First-principles data

monoclinic RbH₂PO₄ (P2₁/m) by DFT (r2SCAN) → computed smallest direct gap 6.103 eV